formula  symmetry  theory  vibrational free energy (50 K) [meV/atom]  vibrational free energy (100 K) [meV/atom]  vibrational free energy (200 K) [meV/atom]  vibrational free energy (298 K) [meV/atom]  vibrational free energy (600 K) [meV/atom]  vibrational free energy (1000 K) [meV/atom]
CoGa3  P42/mnm  r2SCAN meta-GGA  30  26  5  -26  -165  -409
Ca₂AlWO₆  P2₁/c, No. 14  r2SCAN+U  69  68  60  45  -36  -199
LiH₂PO₃  Pna2₁, No. 33  r2SCAN meta-GGA  145  144  137  126  65  -59
CsCa(CO₃)F  P6̄2m, No. 189  r2SCAN meta-GGA  78  75  61  40  -61  -247
SnRuSbO₆  P4₂nm, No. 102  r2SCAN meta-GGA  73  72  65  51  -26  -184
Sr₂Cu₂CoO₂S₂  I4/mmm, No. 139  r2SCAN meta-GGA  37  33  15  -14  -142  -371
WMo3  P2/m  r2SCAN meta-GGA  35  33  18  -8  -128  -347
NaErSe2  R-3m  r2SCAN meta-GGA  23  18  -5  -40  -190  -450